WC+SOC predicts that the Pd-Cu-Sn compound Pd2Cu2Sn (space group C2/m) (+1% biaxial strain in the (001) plane) has a N(E) within ~0.2 eV of EF of 0.401 states/eV per atom.